Computed values

Q: What does r2SCAN+rVV10 with HSE06 band edges give for a cubic TaIr3(111)/rhombohedral Al2O3(0001) Schottky contact (remark: this method failed a lab check: a barrier's change between two metals on one substrate)?
A: The Schottky barrier height for electrons is 4.08 eV and the Schottky barrier height for holes is 4.12 eV.